First-principles data

[revPBE+D3(BJ)] InTeI [P21/c], sheet, 2 layers: ionization potential = 5.8 eV
[GGA-PBEsol] Sn3Ge3Se2STe3 [Cm]: density = 6.107 g/cm³, mean nearest-neighbour (NN) spacing = 2.805 Å, lattice parameter a = 7.199 Å, b-axis length = 12.47 Å, unit-cell edge length c = 7.351 Å, conventional unit cell angle β = 109.1 degrees
[PBE+D3] Li3Au [Fm-3m], neutral lithium vacancy (next to 8 Li), 32-atom cell, Au-rich (remark: doubtful: it includes the strain energy of another functional's geometry): formation enthalpy = 0.1 eV
[GGA-PBE] InCu3O2 [R-3m]: lattice parameter a = 5.934 Å, unit-cell edge length c = 9.818 Å
[GGA-PBE] K6SO5 [P31m]: density = 2.295 g/cm³, mean nearest-neighbour (NN) spacing = 2.179 Å, lattice parameter a = 7.428 Å, unit-cell edge length c = 5.248 Å, nearest-neighbor distance averaged over S atoms = 1.694 Å, nearest-neighbor distance averaged over O atoms = 1.574 Å
[GGA-PBE] InGaS2, free-standing 2D crystal: heat of formation = -0.6 eV/atom
[LDA (VWN)] NiRu [P4/mmm], (110) surface, 10.9 Å film: N(E) within ~0.2 eV of EF = 1.536 states/eV per atom
[mBJ] zinc-blende AlAs [F-43m], Te substituting for As, 1 in 16 (remark: doubtful): total spin magnetic moment of the cell = 0.023 μ_B, maximum spin magnetic moment on a single atom = 0.000 μ_B
[vdW-DF-C09] TiSiC2 [P3m1]: calculated min. direct gap = 1.310 eV
[GGA-PBEsol] TaMoSe4 [Cm], free-standing 2D crystal, 2 layers: N(E) within ~0.2 eV of EF = 0.585 states/eV per atom
[MACE-MPA-0 (machine-learned potential)] lithium aluminium oxide [P41212], (001) surface, 9.4 Å film: surface energy per unit area = 1.5 J/m²
[HSE06@PBE] K2PtC2 [P-3m1], (11-20) surface, 7.8 Å film: calculated bandgap = 1.2 eV
[r²SCAN] MgZn2O3 [Imm2], (010) surface, 9.7 Å film: ionization potential = 6.3 eV
[rev-vdW-DF2] YSc4N5 [C2/m] (remark: doubtful: it includes the strain energy of another functional's geometry): heat of formation = -2.1 eV/atom
[HSE06@PBE] orthorhombic tridymite (silicon(IV) oxide) [C2221], (110) surface, 4.4 Å film: calculated bandgap = 7.5 eV; vs experiment: bulk SiO2 (quartz, P3121): band gap 9.0 eV (approximate)
[PBE+D3(BJ)] InGa2Bi3 [P3m1], neutral lithium at an interstitial site, 24-atom cell, from the pure elements (remark: doubtful: it includes the strain energy of another functional's geometry): formation enthalpy = -0.7 eV